HSE06 predicts that cubic Pd3Cd in Pm-3m (keeping the Pd3In lattice) has a density of states within about 0.2 eV of the Fermi level of 0.548 states/eV per atom.